Compound  Case  Theory  Remark  Harmonic frequency [cm-1]
α-cristobalite SiO2(101) with 4.9 single silanols per nm²  band of the wag of CH2 bonded to C and N (the higher in wavenumber of 2 such; one mode per cell) at the reacting site after the step O-H* + SiMe3(NEt2) → O-SiMe2(NEt2)* + CH4, 1.6 nm² cell  rev-vdW-DF2  such values missed their lab check in r2SCAN+rVV10; the product may have lower forms  1372